- amorphous In-Ga-Zn oxide (In:Ga:Zn = 3:1:2), Zn atom (bonded to 4 O at 1.88 to 2.02 Å), defect-free, quenched sample 5: DFT (r2SCAN) (remark: such values missed their lab check; a learned potential made the glass; the sign means little, as η is near 1) ⁶⁷Zn quadrupolar coupling constant C_Q 15.9 MHz, asymmetry parameter η of the electric field gradient tensor 0.96
- hydroxylated α-cristobalite SiO$_2$(101) (single silanols, 4.9 OH/nm²), band of the O-H stretch of weakly hydrogen-bonded OH bonded to Hf and Si (one mode per cell) at the reacting site after the step O-HfCl3* + H2S → O-HfCl2(SH)* + HCl (earlier: HfCl4 binds at O-H and loses Cl as HCl), 1.6 nm² per periodic cell: r2SCAN+rVV10 (remark: not checked against measurements; the product may have lower forms) infrared intensity I$_⊥$ (per cell, field perpendicular to the surface plane) 0.1 km/mol
- the gas-phase reaction Al(CH3CH(CH2)CH3)2(EtCp) → Al(CH3CH(CH2)CH3)(EtCp)(CH3) + CH3CHCH2: ωB97M-V//PBE0-D3(BJ) (remark: not checked against measurements) ΔH$_{rxn}$ at 298 K 82.0 kJ/mol
- wurtzite GaN with Sr on 16.7% of the cation sites and Ge on 16.7% of the cation sites, stress-free, one quasi-random Ga32Sr8Ge8N48 cell, single domain: r2SCAN+rVV10 (remark: linear only in small strains; functionals disagree widely) clamped-ion term e33^(0) -0.79 C/m², piezoelectric tensor component e33, internal-displacement contribution 0.00 C/m²
- SiF$_3$CH$_3$ adsorbed at the Si-terminated (011) face of MnP-structured RhSi, with axes b < a < c: r2SCAN+rVV10//rev-vdW-DF2 (remark: the same calculation in rev-vdW-DF2 missed its lab check on binding energies) adsorption Gibbs free energy ΔG$_{ads}$(T, p) at T = 200 °C and p = 10 Pa, harmonic approximation 0.75 eV, adsorption Gibbs free energy ΔG$_{ads}$(T, p) at T = 300 °C and p = 10 Pa, harmonic approximation 0.97 eV, adsorption Gibbs free energy ΔG$_{ads}$(T, p) at T = 400 °C and p = 10 Pa, harmonic approximation 1.19 eV
- 5-layer stack of GaSe in AbbA BccB AbbA BccB AbbA stacking, site order: bottom to top, uppercase = anion: rev-vdW-DF2 (remark: not checked against measurements) E$_{VBM}$ − E$_{vac}$ (top side) -5.366 eV, CB edge position vs. top vacuum level -4.417 eV
- the reaction CH3CH2CHC* → CH3CHCHC* + H* on Co/Si-terminated CoSi(100): optB88-vdW//rev-vdW-DF2 (remark: the same calculation in rev-vdW-DF2 missed its lab check) activation energy from the adsorbed reactant 0.62 eV
- CH$_3$ on CoAl(110) with mixed Al/Co termination, slab cell with a surface area of 0.91 nm²: RPBE//rev-vdW-DF2 (remark: not checked against measurements) average binding energy per adsorbate at 1.1 per nm², with negative meaning bound -1.69 eV, average binding energy per adsorbate at 3.3 per nm², with negative meaning bound -1.68 eV, average binding energy per adsorbate at 4.4 per nm², with negative meaning bound -1.68 eV, average binding energy per adsorbate at 6.6 per nm², with negative meaning bound -1.46 eV, average binding energy per adsorbate at 7.7 per nm², with negative meaning bound -1.35 eV, average binding energy per adsorbate at 8.8 per nm², with negative meaning bound -1.24 eV
- Mo (No. 229), Sn replacing Mo at the peak of the γ-surface path for a 1/2[11$\bar{1}$] displacement on (112): DFT (r2SCAN) Bader charge of Sn at the site nearest the fault plane -0.25 e, nearest-neighbor distance of Sn on the site nearest the fault plane 2.759 Å, Q$_{Bader}$(Sn), far from the fault -0.23 e, nearest-neighbor distance of Sn far from the fault 2.801 Å, relaxation volume at a bulk-like site far from the fault plane 3.9 Å^3
- monoclinic (P21/c) Hf0.25Zr0.75O2 with Ba on 6.25% of the cation sites and compensating vacancies on 3.12% of the O sites, stress-free, one quasi-random Zr23Hf7Ba2O62 cell: DFT (r2SCAN) (remark: not checked against measurements) pseudocubic short-axis length 5.128 Å, length of the middle pseudocubic axis 5.284 Å, longest pseudocubic lattice parameter 5.324 Å
- monoclinic P21/c Hf$_{0.5}$Zr$_{0.5}$O$_2$ with 6.25% cation-site Mg doping and 3.12% of O sites vacant for charge compensation, +2% biaxial strain relative to the polar phase's (111) plane, lowest-energy orientation for this phase, one Hf$_{15}$Zr$_{15}$Mg$_2$O$_{62}$ SQS cell: r2SCAN+rVV10 calculated density 7.864 g/cm3, effective frequency of the polar lattice vibrations 333 cm^-1
- gaseous SiO, name: silicon monoxide: ωB97X-D3(BJ) zero-point vibrational energy (ZPVE) 0.080 eV, harmonic frequency ω$_e$ 1296 cm^-1